{"formula": "Cu_Zr in a-Zr61Ni39", "case": "mean over sites", "xc": "DFT (r2SCAN)", "remark": "not checked against measurements; a learned potential made the glass; only 1 site gave a value; sites were chosen for an easy hop of the host's atom", "barrier to hop into a neighbouring Zr vacancy [eV]": 0.87}
{"formula": "Mo on Zr's site in amorphous ZrB2", "case": "mean over sites", "xc": "RPBE on r²SCAN geometries", "remark": "not checked against measurements; a learned potential made the glass; the electronic state varies in some hops; sites were chosen for an easy hop of the host's atom", "barrier to hop into a neighbouring Zr vacancy [eV]": 2.17, "activation energy of the vacancy hop relative to Zr's own (barrier difference less binding) [eV]": 0.84}
{"formula": "Rh_Zr in a-ZrB2", "case": "mean over sites", "xc": "DFT (r2SCAN)", "remark": "not checked against measurements; a learned potential made the glass; sites were chosen for an easy hop of the host's atom", "barrier to hop into a neighbouring Zr vacancy [eV]": 1.25}
{"formula": "Al_Zr in a-Ni50Zr50", "case": "mean over sites", "xc": "PBEsol on r²SCAN geometries", "remark": "not checked against measurements; a learned potential made the glass; only 2 sites gave a value; sites were chosen for an easy hop of the host's atom", "barrier to hop into a neighbouring Zr vacancy [eV]": 0.32}
{"formula": "Ir_Zr in a-ZrB2", "case": "mean over sites", "xc": "DFT (r2SCAN)", "remark": "not checked against measurements; a learned potential made the glass; some hops don't start from their lowest state; sites were chosen for an easy hop of the host's atom", "barrier to hop into a neighbouring Zr vacancy [eV]": 1.34}
{"formula": "Al on Zr's site in amorphous Zr61Ni39", "case": "mean over sites", "xc": "PBEsol on r²SCAN geometries", "remark": "not checked against measurements; a learned potential made the glass; only 2 sites gave a value; sites were chosen for an easy hop of the host's atom", "barrier to hop into a neighbouring Zr vacancy [eV]": 1.29}
{"formula": "Au on Zr's site in amorphous Zr61Ni39", "case": "mean over sites", "xc": "DFT (r2SCAN)", "remark": "not checked against measurements; a learned potential made the glass; only 1 site gave a value; sites were chosen for an easy hop of the host's atom", "barrier to hop into a neighbouring Zr vacancy [eV]": 1.62}
{"formula": "Cu_Zr in a-Zr41Si11N48", "case": "mean over sites", "xc": "RPBE on r²SCAN geometries", "remark": "not checked against measurements; a learned potential made the glass; other atoms move most in some hops; some hops don't start from their lowest state; only 2 sites gave a value; sites were chosen for an easy hop of the host's atom", "barrier to hop into a neighbouring Zr vacancy [eV]": 0.13}